First-principles data

According to r²SCAN, niobium diffusing interstitially in zirconium diboride [P6/mmm] has a Bader atomic charge of niobium in the transition-state configuration of 0.29 e, a magnetic moment of Nb at the transition state of 0 μB, a transition-state relaxation volume of 29.7 Å3, a shortest Nb–B separation in the transition-state geometry of 1.93 angstrom and a shortest Nb–Zr separation in the transition-state geometry of 2.11 angstrom. According to r²SCAN, niobium diffusing interstitially in dinickel silicide [Pnma] (short axis b, intermediate axis a, long axis c) has a Bader atomic charge of niobium in the transition-state configuration of 1.03 e, a magnetic moment of Nb at the transition state of 0 μB, a transition-state relaxation volume of 30.0 Å3, a shortest Nb–Ni separation in the transition-state geometry of 2.31 angstrom and a shortest Nb–Si separation in the transition-state geometry of 2.41 angstrom. At the r²SCAN level, an added Nb atom in a-ZrB$_{2}$ (largest-void insertion with ionic relaxation, mean of the per-site values) (remark: a learned potential made the glass) shows a Nb Bader charge at the local minimum of 0.86 e, a Bader volume of Nb at its equilibrium site of 15.0 Å3, a μ(Nb) at the equilibrium site of 0 μB and a first-neighbour distance of the Nb atom at its local energy minimum of 2.26 angstrom.